(110) CuLaNiY surface [F4̄3m, #216], film thickness 9.8 Å / HSE06 / calculated bandgap energy: 0.00 eV
RhPd4Ni4, (100) film, about 8 Å thick (on the ordered crystal's own axes) / PBEsol / calculated bandgap energy: 0.00 eV
AsIn₆P₄Sb [C222, #21] / GW (G₀W₀@r²SCAN) / calculated bandgap energy: 0.69 eV
(001) AuPSr surface [P2₁3, #198], film thickness 9.8 Å / HSE06 / calculated bandgap energy: 0.62 eV
MgLaRhSi2 [F222] / HSE06 / calculated bandgap energy: 0.00 eV
(112̄0) FeSbZr surface [P6₃mc, #186], film thickness 6.5 Å / PBEsol / calculated bandgap energy: 0.00 eV
(100) InNi₂Sn₂ surface [Pmmn, #59], film thickness 6.6 Å / r2SCAN / calculated bandgap energy: 0.00 eV
BaBi₂In₄ [P4₂/mnm, #136] / HSE06 / calculated bandgap energy: 0.00 eV
(101) In₂MgSe₄ surface [I4̄2m, #121], film thickness 15.5 Å / PBEsol / calculated bandgap energy: 0.98 eV
ScZr4Cu [P4/mmm] / PBEsol / calculated bandgap energy: 0.00 eV
(110) AuGaZr surface [F4̄3m, #216], film thickness 4.4 Å / HSE06 / calculated bandgap energy: 0.20 eV
Ir2Si [Pnma] / HSEsol+SOC / calculated bandgap energy: 0.00 eV
MoS₃SeW, nanosheet / LDA (VWN) / calculated bandgap energy: 1.65 eV
F₇In₃Se [P3m1, #156] / r²SCAN+D4 / calculated bandgap energy: 3.20 eV
Cu₃Li [R3̄m, #166] / r²SCAN+rVV10 / calculated bandgap energy: 0.00 eV
CuIrS₂ [P2₁/m, #11] / N12-SX / calculated bandgap energy: 2.05 eV
Ag₃AuInNi₆Sn [P3m1, #156] / HSE06 / calculated bandgap energy: 0.00 eV
LaH2I [R-3m], sheet, 1 layer / HSEsol / calculated bandgap energy: 2.91 eV
Zn7S3Te3Se [Cm] / HSE06 / calculated bandgap energy: 1.75 eV
CuC₃NH₄I [P1̄, #2] / SOGGA / calculated bandgap energy: 0.98 eV
(001) F₄Fr₅H surface [I4/m, #87], film thickness 6.1 Å / r2SCAN / calculated bandgap energy: 2.95 eV
MgAuIn [F-43m] / r²SCAN+SOC / calculated bandgap energy: 0.00 eV
MnFeB2 [Amm2] / HSE06 / calculated bandgap energy: 0.00 eV
Br₃CsIn [P1̄, #2] / PBEsol / calculated bandgap energy: 2.65 eV